Calculated properties

equilibrium [Mn(H₂O)₆]²⁺ + C₁₀H₁₂N₂O₈⁴⁻ ⇌ [Mn(C₁₀H₁₂N₂O₈)(H₂O)]²⁻ + 5 H₂O in aqueous solution, ligand, in any protonation state: ethylenediaminetetraacetate by r2SCAN-D4/SMD//B3LYP-D4 with 12 explicit outer waters (remark: the same calculation in ωB97M-V/SMD missed its lab check; the method's mean absolute error on like measurements is 2.9 log units) → log K for binding at 25 °C 31.1
solution equilibrium [Cr(C₂H₈N₂)(H₂O)₄]^3+ + C₂H₈N₂ <=> [Cr(C₂H₈N₂)₂(H₂O)₂]^3+ + 2 H₂O with water as the solvent, ligand, in any protonation state: ethylenediamine by r2SCAN-D4/SMD//B3LYP-D4 with no outer waters (remark: the same calculation in ωB97M-V/SMD missed its lab check; the method's mean absolute error on like measurements is 10.1 log units) → log K for binding at 25 °C 15.9